DFT results

second transition state in the aqueous oxidation of the Si-P bond of Si(OH)3-PH2 (a cluster model of phosphorus-doped silicon) by H2O2, 3 further explicit waters, etchant at 1 mol/L, multistep oxidation; at this point: P-O forms, Si-P breaks, O-O breaks and 2 H transfers by B3LYP-D4/C-PCM => Si–P(leaving group) distance 2.475 Å, modulus of the imaginary frequency ω_i 374 cm^-1